Relaxed structures from a DFT study of interstitial Au in GaAl7N8 (Cm)

They can include metastable forms and reference structures, such as a clean host or a free molecule. Learned potentials proposed many of the starting structures, and made any amorphous part.

A periodic cell (Al28AuGa4N32, charge +1), relaxed in r2SCAN with forces of up to 0.23 eV/Å left:
65
Lattice="-5.0094 -6.2314 -5.3961 5.0094 -6.2314 5.3961 -5.0098 -6.2314 5.3975" pbc="T T T"
Al -5.077 -7.73 -2.758
Al -2.815 -9.344 -2.001
Al -7.329 -9.355 -1.906
N -4.66 -9.351 -1.929
Al -2.549 -6.265 -1.787
N -4.442 -6.241 -1.804
Au -0.898 -9.397 -0.639
N -1.991 -12.419 0.014
Ga -0.014 -12.403 0.011
Ga -4.939 -9.351 0.015
N -2.735 -9.352 0.038
N -7.031 -9.349 0.039
N -1.989 -6.285 0.012
Ga -0.015 -6.299 0.013
N -1.928 -3.12 0.015
Al -0.03 -3.12 -0.004
Al -2.525 -4.685 0.877
N 0.57 -4.659 0.886
N 0.57 -1.58 0.886
Al -7.282 -11.072 1.005
N -4.618 -11.014 0.975
Al -2.707 -10.965 0.957
N 0.823 -10.965 1.015
N -4.615 -7.689 0.974
Al -2.701 -7.74 0.954
N 0.827 -7.729 1.015
N -6.982 -14.027 2.643
Al -0.066 -4.743 2.639
Al -5.017 -14.018 2.668
N -1.929 -13.977 2.659
N -1.924 -10.905 2.664
Al -0.002 -10.905 2.692
N -1.921 -7.798 2.662
Al 0.001 -7.793 2.691
N -1.927 -4.731 2.657
N -6.903 -10.929 2.81
Al -5.041 -10.924 2.791
Al -5.037 -7.782 2.79
N -4.24 -15.586 3.518
N -4.411 -12.497 3.577
Al -2.521 -12.458 3.58
N -4.415 -9.354 3.602
Al -2.519 -9.35 3.564
Al 2.487 -9.351 3.625
N 0.595 -9.35 3.552
N -4.408 -6.209 3.575
Al -2.519 -6.247 3.58
N 0.569 -6.229 3.597
Al 2.463 -6.208 3.609
N -1.897 -12.397 5.345
N -1.898 -6.303 5.347
Al -0.028 -12.408 5.365
N -1.986 -9.351 5.362
Ga -0.04 -9.352 5.381
Al -0.03 -6.296 5.369
Al -3.868 -15.574 5.606
Al -2.556 -10.898 6.242
Al -2.555 -7.803 6.242
N 0.599 -10.924 6.295
N 0.598 -7.781 6.299
Al 2.483 -7.788 6.274
Al -2.268 -13.858 6.403
N -1.975 -10.904 8.039
Al -0.005 -10.924 8.059
N -1.889 -14.006 8.207

A periodic cell (Al28AuGa4N32, charge +1), relaxed in r2SCAN with forces of up to 0.21 eV/Å left:
65
Lattice="-5.0094 -6.2314 -5.3961 5.0094 -6.2314 5.3961 -5.0098 -6.2314 5.3975" pbc="T T T"
Al -5.023 -7.815 -2.704
N -4.387 -6.242 -1.9
Al -2.519 -6.23 -1.872
N -4.442 -9.356 -1.766
Al -2.474 -9.321 -1.742
Al -4.719 -6.39 -0.087
N -2.098 -3.005 -0.053
Al -0.192 -3.038 -0.052
Ga -0.018 -12.457 0.037
N -1.961 -12.425 0.017
N -6.989 -9.331 0.049
N -1.89 -9.349 0.04
Al 0.009 -9.326 0.044
N -2.155 -6.296 -0.039
Ga -0.161 -6.296 -0.046
N -6.93 -12.47 0.051
Al -5.032 -12.437 0.065
Ga -5.051 -9.358 0.073
Al -7.526 -10.904 0.925
Al -2.514 -10.888 0.932
N 0.608 -10.866 0.923
N 0.613 -7.759 0.921
Al -2.345 -4.649 0.905
N -0.277 -4.64 0.898
N 0.597 -1.627 0.91
N -4.401 -10.929 0.966
N -4.366 -7.829 0.992
Al -2.51 -7.839 0.956
N -6.909 -14.031 2.707
Al -5.02 -13.998 2.734
N -1.904 -14.022 2.706
N -6.889 -10.895 2.711
Al -4.994 -10.898 2.74
N -1.908 -10.897 2.719
Al -0.015 -10.902 2.684
Al -5.023 -7.788 2.728
N -1.898 -7.782 2.727
Al -0.01 -7.753 2.696
N -2.148 -4.664 2.825
Al -0.289 -4.693 2.897
N 0.634 -9.329 3.469
Al 2.5 -9.316 3.522
N -4.377 -12.452 3.608
Al -2.457 -12.456 3.624
N -4.425 -9.341 3.642
Al -2.499 -9.35 3.622
N -4.404 -6.275 3.614
Al 2.497 -6.217 3.616
N -4.424 -15.511 3.654
Al -2.555 -15.506 3.666
Al -2.544 -6.288 3.674
N 0.544 -6.221 3.66
N -1.66 -12.554 5.328
N -1.759 -9.305 5.348
Ga 0.233 -9.18 5.308
Al -1.328 -10.951 6.146
Al -2.478 -13.956 6.298
N 0.555 -10.934 6.293
Al -2.489 -7.832 6.306
Al 2.483 -7.716 6.333
N 0.62 -7.688 6.382
Au -3.411 -10.664 6.902
N -1.906 -13.974 8.09
N -1.719 -10.89 8.157
Al 0.231 -10.889 8.211

A periodic cell (Al28AuGa4N32, atomic moments summing to 0.7 μB), relaxed in r2SCAN with forces of up to 0.16 eV/Å left:
65
Lattice="-5.0094 -6.2314 -5.3961 5.0094 -6.2314 5.3961 -5.0098 -6.2314 5.3975" pbc="T T T"
Al -5.022 -7.719 -2.784
Al -7.268 -9.345 -1.963
N -4.614 -9.343 -1.984
Al -2.727 -9.376 -1.931
N -4.425 -6.213 -1.833
Al -2.536 -6.233 -1.813
Au -0.965 -8.689 -0.426
N -1.963 -12.413 -0.001
N -7.01 -9.351 -0.013
Ga -4.898 -9.361 -0.023
N -2.85 -9.409 0.01
N -2.028 -6.216 0
N -1.904 -3.099 0.004
Al -2.687 -10.965 0.935
N 0.61 -4.651 0.865
Al -2.527 -4.648 0.877
N 0.596 -1.566 0.853
Al -7.281 -11.034 0.97
N -4.616 -11.031 0.968
N 0.829 -10.94 0.956
N -4.636 -7.667 0.963
Al -2.737 -7.73 0.958
N 0.917 -7.715 1.04
N -6.972 -14.012 2.627
N -1.872 -13.945 2.634
N -1.893 -10.883 2.639
Al 0.025 -10.878 2.643
N -1.87 -4.739 2.628
Al -0.019 -4.738 2.617
Al -4.971 -14.042 2.705
N -1.912 -7.788 2.657
Al 0.029 -7.789 2.671
N -6.889 -10.902 2.78
Al -5.024 -10.914 2.766
Al -5.021 -7.764 2.782
N -4.135 -15.627 3.432
N -4.357 -12.459 3.543
N 0.613 -9.341 3.545
Al -2.478 -12.436 3.564
N -4.394 -9.342 3.582
Al -2.497 -9.344 3.555
Al 2.504 -9.335 3.611
N -4.381 -6.196 3.557
Al -2.492 -6.23 3.566
N 0.598 -6.223 3.59
Al 2.492 -6.204 3.598
N -1.871 -12.387 5.334
Al -0.008 -12.385 5.345
N -1.886 -6.292 5.334
Ga -5.004 -18.621 5.386
Al -3.911 -15.6 5.417
Ga -4.986 -12.525 5.383
Al -5.011 -9.343 5.378
N -1.962 -9.344 5.354
Ga -0.016 -9.336 5.377
Al -0.019 -6.295 5.362
Al -2.533 -7.796 6.234
Al -2.514 -10.893 6.251
N 0.601 -10.91 6.288
N 0.617 -7.769 6.299
Al 2.503 -7.77 6.268
Al -2.221 -13.893 6.37
N -1.923 -10.891 8.061
Al 0.021 -10.884 8.074
N -1.861 -14.001 8.198

A periodic cell (Al28AuGa4N32, atomic moments summing to 0.7 μB), relaxed in r2SCAN with forces of up to 0.11 eV/Å left:
65
Lattice="-5.0094 -6.2314 -5.3961 5.0094 -6.2314 5.3961 -5.0098 -6.2314 5.3975" pbc="T T T"
Al -5.003 -7.725 -2.679
N -4.412 -9.333 -1.885
Al -2.528 -9.369 -1.842
Al -2.291 -6.372 -1.713
N -4.21 -6.292 -1.748
Al -2.204 -2.992 -1.703
Ga -5.039 -9.259 -0.075
Ga -0.007 -12.434 0.007
N -1.984 -9.356 -0.038
Al 0.023 -9.39 0.034
N -6.95 -9.271 -0.044
Ga -0.034 -6.25 0.103
N -1.954 -6.236 0.101
N -1.887 -3.105 0.133
Al -0.031 -3.093 0.113
Al -7.229 -10.916 0.768
N -4.681 -10.936 0.791
Al -2.781 -10.932 0.799
Al -2.533 -7.807 0.93
N 0.615 -7.84 0.937
N -4.412 -7.741 0.918
Al -2.537 -4.667 0.945
N 0.618 -4.642 0.937
N 0.596 -1.55 0.944
Au -0.996 -10.335 2.342
N -6.908 -14.092 2.66
Al -5.049 -14.097 2.692
N -1.919 -13.968 2.729
N -2.934 -10.951 2.732
N -6.967 -10.919 2.722
Al -4.884 -10.927 2.714
Al 1.117 -10.926 2.727
Al 0.014 -7.87 2.716
N -1.968 -7.797 2.733
Al -5.042 -7.706 2.675
N -1.917 -4.659 2.727
Al -0.023 -4.677 2.707
N -4.431 -15.602 3.603
Al -2.534 -15.559 3.585
N -4.632 -12.58 3.645
Al -2.704 -12.524 3.646
N 0.57 -6.251 3.558
N -4.408 -6.207 3.557
Al -2.526 -6.221 3.591
Al 2.465 -6.222 3.564
Al -2.774 -9.285 3.672
N -4.689 -9.245 3.674
N 0.915 -9.244 3.689
N -1.893 -6.32 5.347
Al -0.036 -6.313 5.331
N -1.918 -12.45 5.36
Al 0.014 -12.44 5.359
Ga 0 -9.352 5.374
N -1.991 -9.349 5.379
N 3.004 -6.218 5.38
N -4.11 -17.152 6.175
Al -2.514 -14 6.292
Al -2.505 -10.91 6.289
N 0.581 -10.932 6.323
Al -2.529 -7.794 6.298
N 0.601 -7.758 6.337
Al 2.484 -7.766 6.335
N -1.886 -13.942 8.052
N -1.918 -10.914 8.08
Al -0.024 -10.904 8.101

A periodic cell (Al28AuGa4N32, charge -1), relaxed in r2SCAN with forces of up to 0.20 eV/Å left:
65
Lattice="-5.0094 -6.2314 -5.3961 5.0094 -6.2314 5.3961 -5.0098 -6.2314 5.3975" pbc="T T T"
Al -5.018 -7.703 -2.791
Al -7.223 -9.35 -1.969
N -4.639 -9.336 -2.004
Al -2.744 -9.368 -1.912
N -4.428 -6.196 -1.841
Al -2.541 -6.223 -1.805
Au -1.016 -8.671 -0.402
N -1.97 -12.394 0.018
Ga -4.916 -9.368 -0.007
N -2.961 -9.411 0.016
N -6.997 -9.329 -0.01
N -2.065 -6.195 0.009
N -1.911 -3.085 0.027
Al -0.007 -3.111 -0.004
N 0.59 -1.546 0.844
Al -2.721 -10.948 0.944
N 0.823 -10.889 0.946
N 0.608 -4.66 0.855
Al -2.533 -4.637 0.897
Al -7.301 -10.995 0.968
N -4.653 -11.05 1.004
Al -2.761 -7.727 0.958
N -4.671 -7.641 0.986
N 1.013 -7.656 1.118
N -6.998 -14.001 2.63
N -1.858 -13.923 2.643
N -1.893 -10.864 2.64
Al 0.025 -10.853 2.635
N -1.841 -4.758 2.628
Al -0.003 -4.747 2.609
N -1.915 -7.778 2.664
Al 0.042 -7.772 2.678
Al -4.969 -14.065 2.79
N -6.904 -10.885 2.791
Al -5.037 -10.916 2.79
Al -5.011 -7.753 2.812
N -4.05 -15.645 3.376
N -4.34 -12.442 3.555
Al -2.471 -12.421 3.571
N -4.393 -9.338 3.597
Al -2.498 -9.335 3.562
N 0.605 -9.328 3.567
Al 2.497 -9.323 3.633
N -4.374 -6.182 3.568
Al -2.489 -6.217 3.576
N 0.597 -6.212 3.628
Al 2.49 -6.197 3.615
N -1.852 -12.367 5.333
Al 0.001 -12.365 5.343
N -1.9 -6.274 5.345
Ga -5.007 -18.583 5.394
Al -3.94 -15.499 5.38
Ga -4.982 -12.602 5.388
N -1.971 -9.331 5.363
Ga -0.023 -9.319 5.401
Al -0.034 -6.298 5.396
Al -2.54 -7.78 6.242
Al -2.52 -10.892 6.255
N 0.596 -10.897 6.291
N 0.603 -7.764 6.337
Al 2.49 -7.754 6.293
Al -2.161 -13.875 6.403
N -1.925 -10.883 8.071
Al 0.039 -10.864 8.084
N -1.835 -13.996 8.25

A periodic cell (Al28AuGa4N32, charge -1), relaxed in r2SCAN with forces of up to 0.37 eV/Å left:
65
Lattice="-5.0094 -6.2314 -5.3961 5.0094 -6.2314 5.3961 -5.0098 -6.2314 5.3975" pbc="T T T"
Al -4.981 -7.823 -2.744
Al -7.508 -9.357 -1.809
N -4.407 -9.361 -1.828
N -4.412 -6.254 -1.802
Al -2.523 -6.212 -1.769
Al -2.511 -9.361 -1.744
Au -1.013 -3.325 -0.104
N -6.892 -12.393 -0.034
Al -5.034 -12.388 -0.001
N -6.975 -9.36 -0.007
Ga -5.027 -9.361 0.009
N -1.911 -9.365 0.047
Al -0.006 -9.357 0.021
Al -5.021 -6.333 -0.029
N -2.007 -6.205 0.038
Ga 0.009 -6.111 0.047
Ga 0.011 -0.121 0.035
Al -7.537 -10.906 0.886
N -4.402 -10.921 0.934
Al -2.518 -10.938 0.906
N 0.6 -10.914 0.874
N -4.396 -7.793 0.915
Al -2.515 -7.796 0.907
N 0.602 -7.809 0.875
Al -2.769 -4.719 0.96
N 0.911 -1.51 1.012
N 1.006 -4.827 1.089
Al -0.015 -10.994 2.628
N -1.855 -7.699 2.65
Al -0.009 -7.717 2.629
N -1.919 -14.048 2.662
N -1.865 -11.014 2.652
N -6.953 -10.892 2.69
Al -4.966 -7.845 2.72
N -1.928 -4.678 2.679
Al 0.038 -4.681 2.669
N -6.889 -14.022 2.846
Al -5.034 -13.99 2.836
Al -4.976 -10.848 2.756
Al -2.211 -9.352 3.422
N 0.347 -9.357 3.382
N -4.057 -9.332 3.399
Al 2.268 -9.348 3.533
N -4.394 -15.583 3.623
Al -2.497 -12.492 3.594
N -4.386 -12.424 3.61
N -4.379 -6.291 3.603
Al 2.49 -6.272 3.632
Al -2.492 -6.234 3.6
N 0.598 -6.242 3.628
N -1.861 -12.573 5.343
Al -3.874 -9.404 5.407
N -1.978 -9.361 5.408
Ga 0.028 -9.342 5.403
N 1.905 -9.333 5.412
N 3.03 -6.306 5.435
Al -2.527 -14.038 6.281
Al 2.257 -7.769 6.347
Al -2.151 -11.074 6.423
N 0.304 -11.081 6.424
Al -2.23 -7.665 6.407
N 0.322 -7.628 6.435
N -1.927 -14.052 8.092
Al -0.009 -10.947 8.241
N -1.852 -10.926 8.271

A periodic cell (Al28AuGa4N32, charge -3), relaxed in r2SCAN with forces of up to 0.20 eV/Å left:
65
Lattice="-5.0094 -6.2314 -5.3961 5.0094 -6.2314 5.3961 -5.0098 -6.2314 5.3975" pbc="T T T"
Al -5.057 -7.632 -2.627
Al -2.716 -9.275 -1.755
Al -2.525 -6.236 -1.769
Al -2.423 -3.081 -1.759
Al -7.282 -9.21 -1.672
N -4.622 -9.156 -1.7
N -4.421 -6.145 -1.726
N -1.801 -6.387 -0.088
N -1.673 -2.936 -0.067
N -1.977 -12.416 -0.017
N -1.914 -9.348 -0.028
Al -4.963 -12.523 0.131
N -6.826 -12.475 0.196
N -6.922 -9.324 0.15
Ga -5.008 -9.255 0.154
Al -1.819 -4.647 0.741
N -3.618 -4.726 0.759
N 0.196 -4.682 0.819
N -4.367 -10.921 0.917
Al -2.487 -10.882 0.903
N 0.607 -10.837 0.948
N 0.643 -7.86 0.942
Al -2.486 -7.763 0.904
N -4.376 -7.629 0.942
Al -7.522 -10.901 0.971
N 0.537 -1.409 1.043
Al -3.763 -4.761 2.62
N -6.921 -14.065 2.727
Al -4.969 -14.117 2.689
N -1.891 -13.936 2.703
N -6.917 -10.92 2.746
Al -5.041 -10.898 2.673
N -1.897 -10.864 2.697
N -1.821 -7.871 2.657
Al 0.036 -7.883 2.714
Al -5.006 -7.592 2.708
N 1.96 -4.604 2.705
Al 0.015 -10.848 2.761
Al 0.114 -4.631 2.784
N -1.839 -4.649 2.853
N -4.521 -9.29 3.382
N -4.38 -12.464 3.472
Al -2.633 -9.319 3.52
Al -2.506 -12.418 3.568
N 0.719 -9.345 3.57
Al 2.337 -6.209 3.622
N -4.152 -15.506 3.675
N -3.964 -6.389 3.727
N 0.362 -6.344 3.701
Al -2.106 -6.37 3.752
Ga -4.998 -18.616 5.339
Ga -4.942 -12.61 5.294
N -2.766 -9.271 5.33
Al -4.763 -9.18 5.308
Al -4.973 -15.593 5.358
N -2.033 -12.44 5.378
Al 0.065 -12.19 5.546
Ga 0.112 -9.579 5.554
Al -2.814 -10.869 6.201
Al -2.503 -13.98 6.348
Al 2.582 -7.788 6.294
Al -2.603 -7.768 6.361
N 0.703 -7.805 6.351
Au -0.956 -11.031 7.775
N -1.936 -13.946 8.126

A periodic cell (Al28AuGa4N32, charge -3), relaxed in r2SCAN with forces of up to 0.49 eV/Å left:
65
Lattice="-5.0094 -6.2314 -5.3961 5.0094 -6.2314 5.3961 -5.0098 -6.2314 5.3975" pbc="T T T"
Al -5.016 -7.755 -2.649
Al -2.225 -3.093 -1.928
N -4.385 -9.326 -1.832
Al -2.492 -9.326 -1.787
N -4.44 -6.164 -1.807
Al -2.547 -6.157 -1.776
N -6.914 -12.464 0.031
N -6.958 -9.329 0.031
Ga -5.022 -9.325 -0.005
N -1.891 -9.326 0.01
Al 0.023 -9.327 0.032
N -1.969 -6.184 -0.015
N -1.809 -3.095 -0.028
N 0.565 -10.973 0.759
N -4.378 -10.908 0.844
N -4.378 -7.744 0.846
N 0.558 -7.677 0.752
Al -2.503 -10.903 0.863
Al -2.505 -7.75 0.862
Al -2.449 -4.63 0.927
Al -7.571 -10.859 0.955
N 0.509 -4.695 0.995
N 0.518 -1.498 0.996
N 1.19 -9.318 2.472
Al 0.027 -7.762 2.543
Al -4.939 -10.923 2.625
N -1.901 -10.899 2.645
Al 0.03 -10.881 2.552
N -1.902 -7.754 2.644
Al -4.936 -7.73 2.628
N -6.788 -10.982 2.676
Al -0.012 -4.663 2.747
Al -5.026 -14.001 2.758
N -1.873 -14.017 2.763
N -6.994 -13.936 2.799
N -1.879 -4.636 2.762
N -4.459 -9.327 3.453
Al -2.508 -15.556 3.638
N -4.349 -12.41 3.562
Al -2.473 -12.439 3.611
Al -2.476 -9.328 3.58
N 0.571 -6.253 3.585
Al 2.466 -6.264 3.62
N -4.345 -6.244 3.567
Al -2.471 -6.216 3.612
N -4.374 -15.559 3.687
Au 0.287 -9.317 4.392
Ga -5.067 -12.37 5.318
N -1.911 -12.427 5.429
Al 0.004 -12.391 5.412
Al -4.731 -9.327 5.391
N -2.69 -9.333 5.405
Al 0.012 -6.264 5.41
N 3.049 -6.233 5.379
Al 2.57 -7.788 6.323
Al -2.57 -14.038 6.357
Al -2.615 -10.929 6.364
Ga -0.51 -9.334 6.422
Al -2.603 -7.736 6.366
N 0.757 -11.126 6.494
N 0.773 -7.52 6.493
N -1.775 -13.9 8.071
N -1.982 -10.948 8.19
Al -0.014 -10.888 8.165
Ga -0.05 -12.513 10.721

A periodic cell (Al28AuGa4N32, charge +3, atomic moments summing to 1.6 μB), relaxed in r2SCAN with forces of up to 0.16 eV/Å left:
65
Lattice="-5.0094 -6.2314 -5.3961 5.0094 -6.2314 5.3961 -5.0098 -6.2314 5.3975" pbc="T T T"
Al -5.079 -7.739 -2.72
Al -7.351 -9.353 -1.911
N -4.606 -9.338 -1.88
Al -2.748 -9.264 -1.91
N -4.445 -6.223 -1.835
Al -2.55 -6.232 -1.794
Au -0.846 -10.388 -0.586
N -1.994 -12.404 0.02
N -7.101 -9.305 0.014
Ga -5.019 -9.33 0.007
N -2.549 -9.326 0.005
N -1.97 -6.245 -0.006
Ga -0.023 -6.234 0.004
N -1.914 -3.089 0.005
Al -0.016 -3.137 0.001
N 0.703 -10.906 0.946
N -4.519 -7.718 0.93
Al -2.603 -7.715 0.941
Al -2.498 -4.665 0.858
N 0.598 -4.643 0.919
N 0.616 -1.643 0.945
Al -7.336 -10.989 0.953
N -4.631 -10.964 0.959
Al -2.776 -10.94 1.032
N 0.737 -7.702 0.984
N -6.948 -14.017 2.702
Al -5.045 -13.986 2.698
N -1.944 -13.973 2.678
N -1.943 -10.887 2.689
Al -0.038 -10.879 2.711
Al -5.025 -7.804 2.736
N -1.916 -7.794 2.675
Al -0.017 -7.781 2.691
N -1.927 -4.708 2.658
Al -0.048 -4.714 2.663
N -6.953 -10.901 2.755
Al -5.076 -10.907 2.782
N -4.328 -15.564 3.546
N 0.596 -9.328 3.536
N -4.386 -6.233 3.542
N -4.413 -12.464 3.576
Al -2.526 -12.437 3.608
N -4.43 -9.348 3.606
Al -2.53 -9.331 3.589
Al 2.481 -9.33 3.612
Al -2.49 -6.246 3.575
N 0.555 -6.221 3.607
Al 2.428 -6.237 3.595
Al -0.004 -12.419 5.345
N -1.883 -12.384 5.384
N -1.963 -9.33 5.38
Ga -0.024 -9.328 5.36
Ga -4.934 -6.382 5.398
N -1.937 -6.269 5.372
Al -0.054 -6.273 5.38
Al -3.983 -15.434 5.469
N 0.631 -10.916 6.24
Al -2.535 -10.861 6.256
Al -2.503 -7.805 6.293
N 0.587 -7.758 6.317
Al 2.463 -7.801 6.305
Al -2.356 -13.839 6.398
Al 0.068 -10.945 7.96
N -1.928 -10.872 8.11
N -1.888 -13.991 8.17

A periodic cell (Al28AuGa4N32, charge +1), relaxed in r2SCAN with forces of up to 0.25 eV/Å left:
65
Lattice="-5.0094 -6.2314 -5.3961 5.0094 -6.2314 5.3961 -5.0098 -6.2314 5.3975" pbc="T T T"
Al -5.006 -7.73 -2.673
Al -2.531 -9.364 -1.851
N -4.418 -9.333 -1.868
Al -2.272 -6.401 -1.689
N -4.204 -6.312 -1.713
Al -2.252 -2.965 -1.697
Ga -5.065 -9.26 -0.061
N -1.978 -9.351 -0.046
N -6.983 -9.287 -0.035
Al -4.996 -6.222 -0.005
N -1.939 -6.241 0.113
Ga -0.021 -6.233 0.101
N -1.897 -3.095 0.117
Al -0.03 -3.09 0.102
Al -2.824 -10.919 0.725
Al -7.289 -10.899 0.815
N -4.677 -10.932 0.828
N 0.785 -10.86 0.883
N -4.411 -7.753 0.935
Al -2.529 -7.814 0.936
N 0.597 -7.842 0.943
Al -2.53 -4.664 0.943
N 0.622 -4.631 0.938
N 0.592 -1.545 0.948
Au -0.919 -10.692 2.104
N -6.897 -14.089 2.656
Al -5.034 -14.077 2.678
N -1.92 -13.963 2.725
Al -4.877 -10.902 2.73
N -2.776 -10.889 2.747
N -1.93 -7.83 2.732
Al 0.005 -7.841 2.723
Al -5.045 -7.715 2.687
N -1.915 -4.661 2.722
Al -0.026 -4.668 2.704
N -6.974 -10.917 2.754
Al 1.161 -10.934 2.875
Al 2.454 -6.215 3.548
N -4.422 -15.592 3.584
Al -2.525 -15.56 3.574
N -4.592 -12.546 3.628
N 0.834 -9.274 3.646
N -4.398 -6.203 3.557
Al -2.511 -6.228 3.581
N 0.558 -6.238 3.571
Al -2.68 -12.513 3.651
N -4.644 -9.251 3.67
Al -2.728 -9.268 3.664
Al -0.066 -6.296 5.343
Al -4.999 -15.56 5.366
N -1.916 -12.452 5.37
N -1.979 -9.342 5.373
Ga -0.006 -9.349 5.383
N -1.935 -6.281 5.366
N 2.988 -6.223 5.354
Ga 4.993 -6.226 5.38
Al -2.527 -14 6.294
Al -2.502 -10.902 6.287
N 0.588 -10.929 6.318
Al -2.532 -7.791 6.298
Al 2.479 -7.759 6.329
N 0.594 -7.749 6.32
N -1.896 -13.946 8.055
N -1.918 -10.909 8.078
Al -0.023 -10.901 8.092

A periodic cell (Al28AuGa4N32, charge -1), relaxed in r2SCAN with forces of up to 0.21 eV/Å left:
65
Lattice="-5.0094 -6.2314 -5.3961 5.0094 -6.2314 5.3961 -5.0098 -6.2314 5.3975" pbc="T T T"
Al -5.005 -7.7 -2.682
N -4.414 -9.325 -1.904
Al -2.531 -9.366 -1.843
N -4.205 -6.262 -1.765
Al -2.308 -6.348 -1.723
Al -2.143 -2.982 -1.682
N -6.927 -9.253 -0.051
Ga -5.028 -9.245 -0.093
Ga 0.013 -12.415 0.013
N -2.003 -9.361 -0.043
Al 0.024 -9.437 0.103
Ga -0.043 -6.27 0.118
N -1.962 -6.232 0.104
Al -0.02 -3.093 0.131
N -1.862 -3.111 0.171
Al -7.158 -10.93 0.744
N -4.72 -10.939 0.762
Al -2.799 -10.928 0.816
Al -2.533 -7.811 0.925
N 0.625 -7.849 0.943
N -4.409 -7.731 0.905
N 0.622 -4.651 0.939
N 0.601 -1.546 0.945
Al -2.539 -4.667 0.955
Au -1.035 -10.374 2.383
N -6.921 -14.088 2.658
Al -5.064 -14.11 2.711
N -1.927 -13.957 2.736
N -6.95 -10.912 2.718
Al -4.923 -10.942 2.72
N -3.054 -10.949 2.725
Al 1.096 -10.837 2.666
Al 0.012 -7.948 2.717
N -1.989 -7.795 2.729
Al -5.035 -7.694 2.664
N -1.92 -4.658 2.739
Al -0.025 -4.685 2.709
N 0.568 -6.266 3.54
N -4.445 -15.608 3.623
Al -2.548 -15.555 3.598
Al -2.736 -12.505 3.637
N -4.407 -6.207 3.55
Al -2.526 -6.225 3.6
Al 2.459 -6.234 3.559
N -4.668 -12.606 3.667
Al -2.797 -9.295 3.657
N -4.727 -9.227 3.686
N 1.015 -9.183 3.748
N -1.921 -12.443 5.349
Al 0.016 -12.426 5.34
N -1.86 -6.357 5.335
Al -0.018 -6.337 5.315
N -1.996 -9.355 5.373
Ga 0.016 -9.35 5.362
N 3.001 -6.217 5.381
N -3.997 -17.176 6.095
Al -2.509 -13.998 6.288
Al -2.503 -10.914 6.287
N 0.577 -10.93 6.33
Al -2.525 -7.796 6.295
Al 2.485 -7.77 6.34
N 0.604 -7.762 6.36
N -1.867 -13.93 8.036
N -1.922 -10.914 8.081
Al -0.027 -10.902 8.11

A periodic cell (Al28AuGa4N32, charge -1), relaxed in r2SCAN with forces of up to 0.24 eV/Å left:
65
Lattice="-5.0094 -6.2314 -5.3961 5.0094 -6.2314 5.3961 -5.0098 -6.2314 5.3975" pbc="T T T"
Al -5.039 -7.713 -2.789
N -4.68 -9.351 -2.042
Al -7.254 -9.347 -1.995
Al -2.757 -9.346 -1.883
Al -2.54 -6.264 -1.788
N -4.432 -6.231 -1.8
Au -1.034 -9.433 -0.071
N -2.016 -12.419 0.017
Ga -0.008 -12.344 0.023
N -7.005 -9.35 -0.011
Ga -5.004 -9.341 -0.022
N -3.134 -9.337 -0.016
N -2.005 -6.293 0.016
Ga -0.008 -6.346 0.015
N -1.927 -3.121 0.026
Al -0.022 -3.118 0
Al -2.784 -10.937 0.93
Al -2.776 -7.764 0.926
Al -2.533 -4.694 0.884
N 0.583 -4.673 0.851
N 0.583 -1.568 0.853
Al -7.19 -11.064 1.002
N -4.724 -11.077 1.006
N 0.925 -7.701 1.01
N -4.715 -7.619 1.013
N -1.878 -13.925 2.632
Al 0.016 -10.898 2.638
N -1.942 -7.805 2.643
Al 0.012 -7.809 2.631
N -1.882 -4.773 2.632
Al -0.032 -4.755 2.606
Al -4.989 -14.074 2.704
N -6.957 -14.045 2.675
N -1.947 -10.9 2.651
N -6.886 -10.917 2.848
Al -5.04 -10.941 2.819
Al -5.048 -7.753 2.815
N -4.091 -15.571 3.388
N 0.583 -9.351 3.544
N -4.402 -12.516 3.582
Al -2.515 -12.452 3.577
Al 2.479 -9.351 3.631
N -4.414 -9.346 3.601
Al -2.519 -9.35 3.564
Al -2.515 -6.251 3.574
N -4.405 -6.181 3.587
N 0.579 -6.243 3.58
Al 2.469 -6.203 3.607
N -1.896 -12.376 5.334
N -1.884 -6.333 5.325
Al -3.887 -15.604 5.4
Al -0.041 -12.376 5.364
N -1.983 -9.35 5.365
Ga -0.036 -9.352 5.382
Al -0.033 -6.328 5.351
Al -2.545 -10.896 6.262
N 0.594 -10.913 6.3
Al -2.545 -7.802 6.262
N 0.596 -7.787 6.294
Al 2.477 -7.782 6.281
N -4.038 -17.27 6.443
Al -2.221 -13.878 6.39
N -1.953 -10.884 8.068
Al 0.016 -10.847 8.114
N -1.891 -14.013 8.23
